Calculated properties

| Formula | Symmetry | Functional | Absorption cross section per unit volume of a small sphere in water from 400 to 700 nm [μm²/μm³] | Absorption cross section per unit volume of a small sphere in water from 700 to 1350 nm [μm²/μm³] |
|---|---|---|---|---|
| monoclinic Ta2PdSe4S2 | C2/m, no. 12 | r2SCAN+rVV10 | 9.1 | 5.1 |
| orthorhombic TbRuSi | Pnma, no. 62 | r2SCAN | 13 | 5.4 |
| tetragonal La3MgN3 | P4/mmm, no. 123 | r2SCAN | 14 | 12 |
| orthorhombic RhPd5In2 | Pbam, no. 55 | r2SCAN | 16 | 4.5 |
| Ag2AuZn8 | C2/m | r2SCAN | 9.5 | 2.8 |
| monoclinic La6P5S | C2/m, no. 12 | r2SCAN+rVV10 | 10 | 2.8 |
| tetragonal ZrNb2Pd9 | I4/mmm, no. 139 | r2SCAN | 6.8 | 3.3 |
| tetragonal Ba2Au3Ga4Bi | P-4m2, no. 115 | r2SCAN | 17 | 5.0 |
| Y3HfIr4 | P4/mmm | r2SCAN | 21 | 5.1 |
| rhombohedral Sc4RhPd2Zn | R-3m, no. 166 | r2SCAN | 26 | 7.0 |
| hexagonal Dy2RhSi3 | P6_3/mmc, no. 194 | r2SCAN | 14 | 5.5 |
| orthorhombic LaRh3BP | Cmcm, no. 63 | r2SCAN | 13 | 4.9 |
| tetragonal ScTi2AuN | P4/mmm, no. 123 | r2SCAN | 16 | 4.7 |
| tetragonal Y3Bi2As | I4/mmm, no. 139 | r2SCAN+rVV10 | 12 | 4.3 |
| La2Pt4InGe3 | P-4m2 | r2SCAN | 22 | 7.3 |
| cubic TiTaWRh | F-43m, no. 216 | r2SCAN | 7.9 | 3.0 |